First-principles data

Within r2SCAN+U+rVV10, Cu2(NO3)4·5H2O (C2/c) is found to have a per-atom electron population of the occupied O(2p) states of 4.6 and an occupied O 2p band center relative to the valence band maximum of -3.76 eV. PtIn8O8 (Fm-3m) was studied in r2SCAN, where its per-atom electron population of the occupied Pt(5d) states equals 8.9, its occupied Pt 5d band center relative to the valence band maximum equals -2.41 eV, its per-atom electron population of the occupied In(5s) states equals 0.8, its occupied In 5s band center relative to the valence band maximum equals -4.48 eV, its per-atom electron population of the occupied In(5p) states equals 1.0 and its occupied In 5p band center relative to the valence band maximum equals -3.03 eV. Ba2GaTeS5 (Cmc21) was studied in r2SCAN+rVV10, where its per-atom electron population of the occupied Ba(5p) states equals 6.0, its occupied Ba 5p band center relative to the Fermi level equals -13.22 eV, its per-atom electron population of the occupied Ga(4s) states equals 1.0, its occupied Ga 4s band center relative to the Fermi level equals -8.26 eV, its per-atom electron population of the occupied Ga(4p) states equals 1.7 and its per-atom electron population of the occupied Te(5s) states equals 1.9. Within r2SCAN, Sr2RhInN (P4/mmm) is found to have a per-atom electron population of the occupied N(2p) states of 4.2 and an occupied N 2p band center relative to the Fermi level of -4.24 eV. Within r2SCAN, MnPt12Zn3 (P4/mmm) is found to have a per-atom electron population of the occupied Mn(3d) states of 5.5, an occupied Mn 3d band center relative to the Fermi level of -2.91 eV, a per-atom electron population of the occupied Pt(5d) states of 9.0, an occupied Pt 5d band center relative to the Fermi level of -3.39 eV, a per-atom electron population of the occupied Zn(3d) states of 10 and an occupied Zn 3d band center relative to the Fermi level of -7.14 eV. Within r2SCAN, NaSr3Be3(BO3)3F4 (R3m) is found to have a per-atom electron population of the occupied B(2p) states of 1.1, an occupied B 2p band center relative to the valence band maximum of -4.31 eV, a per-atom electron population of the occupied O(2p) states of 5.0, an occupied O 2p band center relative to the valence band maximum of -2.59 eV, a per-atom electron population of the occupied F(2p) states of 5.7 and an occupied F 2p band center relative to the valence band maximum of -3.37 eV. Within r2SCAN+rVV10, Ba2La4Bi3N2 (I4/mmm) is found to have a per-atom electron population of the occupied Bi(6s) states of 1.7, an occupied Bi 6s band center relative to the Fermi level of -10.59 eV, a per-atom electron population of the occupied Bi(6p) states of 4.1, an occupied Bi 6p band center relative to the Fermi level of -2.08 eV, a per-atom electron population of the occupied N(2p) states of 4.0 and an occupied N 2p band center relative to the Fermi level of -2.43 eV. Ag3Cu2F7 (I4/mmm) was studied in r2SCAN+U, where its per-atom electron population of the occupied Ag(4d) states equals 10, its occupied Ag 4d band center relative to the valence band maximum equals -1.01 eV, its per-atom electron population of the occupied Cu(3d) states equals 9.1, its occupied Cu 3d band center relative to the valence band maximum equals -3.57 eV, its per-atom electron population of the occupied F(2p) states equals 5.7 and its occupied F 2p band center relative to the valence band maximum equals -3.84 eV. Within r2SCAN, AgMnIrO6 (P-31c) is found to have a per-atom electron population of the occupied Ag(4d) states of 9.5, an occupied Ag 4d band center relative to the Fermi level of -2.79 eV, a per-atom electron population of the occupied Mn(3d) states of 4.8, an occupied Mn 3d band center relative to the Fermi level of -3.76 eV, a per-atom electron population of the occupied Ir(5d) states of 6.1 and an occupied Ir 5d band center relative to the Fermi level of -5.29 eV. Within r2SCAN, Nb3AuZn (P2_13) is found to have a per-atom electron population of the occupied Nb(4d) states of 4.4, an occupied Nb 4d band center relative to the Fermi level of -1.86 eV, a per-atom electron population of the occupied Au(5d) states of 9.5, an occupied Au 5d band center relative to the Fermi level of -5.70 eV, a per-atom electron population of the occupied Zn(3d) states of 9.9 and an occupied Zn 3d band center relative to the Fermi level of -7.51 eV. YBiPuO2 (I4mm) was studied in r2SCAN, where its per-atom electron population of the occupied Y(4d) states equals 1.4, its occupied Y 4d band center relative to the Fermi level equals -4.48 eV, its per-atom electron population of the occupied Bi(6s) states equals 1.7, its occupied Bi 6s band center relative to the Fermi level equals -10.68 eV, its per-atom electron population of the occupied Bi(6p) states equals 3.6 and its occupied Bi 6p band center relative to the Fermi level equals -2.05 eV. SrMg2Si (P4/nmm) was studied in r2SCAN, where its per-atom electron population of the occupied Si(3p) states equals 4.4 and its occupied Si 3p band center relative to the Fermi level equals -2.28 eV. tavorite-type basic iron sulfate was studied in r2SCAN+U, where its per-atom electron population of the occupied O(2p) states equals 5.0 and its occupied O 2p band center relative to the valence band maximum equals -3.05 eV. La5Ni2Cu5 (C2/m) was studied in r2SCAN, where its per-atom electron population of the occupied Cu(3d) states equals 9.7 and its occupied Cu 3d band center relative to the Fermi level equals -3.18 eV. TiNi9Zn2 (P4/mmm) was studied in r2SCAN, where its per-atom electron population of the occupied Ti(3d) states equals 3.0, its occupied Ti 3d band center relative to the Fermi level equals -2.71 eV, its per-atom electron population of the occupied Ni(3d) states equals 8.9, its occupied Ni 3d band center relative to the Fermi level equals -1.97 eV, its per-atom electron population of the occupied Zn(3d) states equals 10 and its occupied Zn 3d band center relative to the Fermi level equals -7.21 eV. Within r2SCAN, Cu3InCr8S16 (R3m) is found to have a per-atom electron population of the occupied Cu(3d) states of 9.6, an occupied Cu 3d band center relative to the Fermi level of -2.08 eV, a per-atom electron population of the occupied In(5s) states of 0.9, an occupied In 5s band center relative to the Fermi level of -7.58 eV, a per-atom electron population of the occupied In(5p) states of 1.5 and a per-atom electron population of the occupied Cr(3d) states of 4.7. Within r2SCAN+rVV10, Li4AgBr5 (P3m1) is found to have a per-atom electron population of the occupied Ag(4d) states of 9.9, an occupied Ag 4d band center relative to the valence band maximum of -2.33 eV, a per-atom electron population of the occupied Br(4p) states of 5.7 and an occupied Br 4p band center relative to the valence band maximum of -2.67 eV. Within r2SCAN, Ba3Sr6Ag (P2_1/m) is found to have a per-atom electron population of the occupied Ba(5p) states of 6.0, an occupied Ba 5p band center relative to the Fermi level of -14.71 eV, a per-atom electron population of the occupied Ag(4d) states of 9.9 and an occupied Ag 4d band center relative to the Fermi level of -4.88 eV. Within r2SCAN, Pr2Pd3Ge5 (Ibam) is found to have a per-atom electron population of the occupied Ge(4p) states of 2.7 and an occupied Ge 4p band center relative to the Fermi level of -3.57 eV. Within r2SCAN, Y4MgRuCu2 (R-3m) is found to have a per-atom electron population of the occupied Y(4d) states of 2.2, an occupied Y 4d band center relative to the Fermi level of -1.74 eV, a per-atom electron population of the occupied Ru(4d) states of 7.6, an occupied Ru 4d band center relative to the Fermi level of -1.75 eV, a per-atom electron population of the occupied Cu(3d) states of 9.7 and an occupied Cu 3d band center relative to the Fermi level of -2.96 eV. Within r2SCAN+U+rVV10, RbMnVCl6 (C2) is found to have a per-atom electron population of the occupied Rb(4p) states of 6.0, an occupied Rb 4p band center relative to the valence band maximum of -9.40 eV, a per-atom electron population of the occupied Mn(3d) states of 5.2, an occupied Mn 3d band center relative to the valence band maximum of -2.75 eV, a per-atom electron population of the occupied V(3d) states of 3.4 and an occupied V 3d band center relative to the valence band maximum of -1.96 eV. Within r2SCAN, KTl2PdF6 (P2_1/c) is found to have a per-atom electron population of the occupied K(3p) states of 6.0, an occupied K 3p band center relative to the valence band maximum of -11.67 eV, a per-atom electron population of the occupied Tl(6s) states of 1.9, an occupied Tl 6s band center relative to the valence band maximum of -2.90 eV, a per-atom electron population of the occupied Tl(6p) states of 0.4 and an occupied Tl 6p band center relative to the valence band maximum of -3.40 eV. ScCrMn (Amm2) was studied in r2SCAN, where its per-atom electron population of the occupied Sc(3d) states equals 1.8, its occupied Sc 3d band center relative to the Fermi level equals -1.50 eV, its per-atom electron population of the occupied Cr(3d) states equals 5.0, its occupied Cr 3d band center relative to the Fermi level equals -2.04 eV, its per-atom electron population of the occupied Mn(3d) states equals 5.6 and its occupied Mn 3d band center relative to the Fermi level equals -3.02 eV. Within r2SCAN, Sr5CaAl2O8F2 (Fmm2) is found to have a per-atom electron population of the occupied Al(3p) states of 0.7, an occupied Al 3p band center relative to the valence band maximum of -2.63 eV, a per-atom electron population of the occupied O(2p) states of 5.3, an occupied O 2p band center relative to the valence band maximum of -1.64 eV, a per-atom electron population of the occupied F(2p) states of 5.8 and an occupied F 2p band center relative to the valence band maximum of -4.64 eV. LaIrPdSi2 (I-4m2) was studied in r2SCAN, where its per-atom electron population of the occupied La(5d) states equals 2.3, its occupied La 5d band center relative to the Fermi level equals -2.93 eV, its per-atom electron population of the occupied La(4f) states equals 0.2, its occupied La 4f band center relative to the Fermi level equals -2.37 eV, its per-atom electron population of the occupied Ir(5d) states equals 8.1 and its occupied Ir 5d band center relative to the Fermi level equals -3.34 eV. Ni3Al7 (Im-3m) was studied in r2SCAN, where its per-atom electron population of the occupied Ni(3d) states equals 8.9, its occupied Ni 3d band center relative to the Fermi level equals -2.56 eV, its per-atom electron population of the occupied Al(3p) states equals 2.2 and its occupied Al 3p band center relative to the Fermi level equals -3.90 eV. Co3FeS8 (R-3) was studied in r2SCAN, where its per-atom electron population of the occupied Co(3d) states equals 7.7, its occupied Co 3d band center relative to the Fermi level equals -2.12 eV, its per-atom electron population of the occupied Fe(3d) states equals 6.8, its occupied Fe 3d band center relative to the Fermi level equals -2.00 eV, its per-atom electron population of the occupied S(3p) states equals 4.3 and its occupied S 3p band center relative to the Fermi level equals -5.29 eV. LaScIn2 (Fm-3m) was studied in r2SCAN, where its per-atom electron population of the occupied La(5d) states equals 2.5, its occupied La 5d band center relative to the Fermi level equals -2.26 eV, its per-atom electron population of the occupied La(4f) states equals 0.2, its occupied La 4f band center relative to the Fermi level equals -1.02 eV, its per-atom electron population of the occupied Sc(3d) states equals 1.6 and its occupied Sc 3d band center relative to the Fermi level equals -1.23 eV. Within r2SCAN, CaY2ScS4 (P2/m) is found to have a per-atom electron population of the occupied Y(4d) states of 2.2, a per-atom electron population of the occupied Sc(3d) states of 1.9, an occupied Sc 3d band center relative to the Fermi level of -3.25 eV, a per-atom electron population of the occupied S(3p) states of 4.9 and an occupied S 3p band center relative to the Fermi level of -5.35 eV. LaTiSn (P4/nmm) was studied in r2SCAN, where its per-atom electron population of the occupied Sn(5s) states equals 1.4, its occupied Sn 5s band center relative to the Fermi level equals -7.32 eV, its per-atom electron population of the occupied Sn(5p) states equals 3.2 and its occupied Sn 5p band center relative to the Fermi level equals -1.97 eV. Within r2SCAN+rVV10, C18H15AgN4O4 (P-1) is found to have a per-atom electron population of the occupied N(2p) states of 3.4, an occupied N 2p band center relative to the valence band maximum of -5.63 eV, a per-atom electron population of the occupied H(1s) states of 0.7 and an occupied H 1s band center relative to the valence band maximum of -6.43 eV. Within r2SCAN+rVV10, C4H9N3O2 (P2_1/c) is found to have a per-atom electron population of the occupied N(2p) states of 3.8 and an occupied N 2p band center relative to the valence band maximum of -4.93 eV.